Calculated properties

HSE06@PBE predicts that ZrSSe in P3m1, trigonal has a calculated energy gap of 1.28 eV. When ZrSSe (P-3m1) is measured, the band gap is 1.46 eV (single crystal, n-type, approximate).